crystal  space group  theory  ΔE_mix vs. P3m1 Ga3PAs2 and P3m1 Al3PAs2 [meV atom⁻¹]
GaAl2PAs2  P1, No. 1  GGA-PBE  2.056